First-principles data

Formula & Symmetry & Case & Theory & Remark & Q_eff (Hf vacancy, ∥ c, 300 °C), formation plus migration [eV] & Q_eff (Si vacancy, ∥ c, 300 °C), formation plus migration [eV] & Apparent c-axis diffusion activation energy at 300 °C, Hf antisite–vacancy complex mechanism, formation plus migration [eV] & Apparent c-axis diffusion activation energy at 300 °C, Si antisite–vacancy complex mechanism, formation plus migration [eV] & Effective Ea of diffusion by the divacancy mechanism at 300 °C, c direction, sum of formation and migration energies [eV] & Effective activation energy of Si interstitial diffusion along the c axis at 300 °C (formation + migration) [eV] \\
\hline
Hf2Si & I4/mcm & 0.2 at.% excess Si & r²SCAN + dilute-defect thermodynamics & this method missed its lab check on diffusion in compounds & 5.08 & 6.18 & 12.82 & 4.32 & 8.03 & 3.36 \\